We ran LAK on r²SCAN geometries on a Zn atom (bonded to 4 O at 1.91 to 2.00 Å) (the lower in coupling of 2 such) in amorphous 4:2:3 indium-gallium-zinc oxide (sample 3, generated by quenching, no defect introduced) (remark: such values missed their lab check; a learned potential made the glass; the sign means little, as η is near 1) and found that its ⁶⁷Zn quadrupolar coupling constant C_Q is 13.5 MHz.
We ran r²SCAN with semicore states on an In atom (bonded to 5 O at 2.10 to 2.19 Å) in amorphous InGaZnO4 of low density (5.24 g/cm³) (defect-free, quenched sample 5) (remark: such values missed their lab check, which had only other elements; a learned potential made the glass) and found that its ¹¹⁵In quadrupole coupling C_Q (eQV_zz/h) is -170 MHz.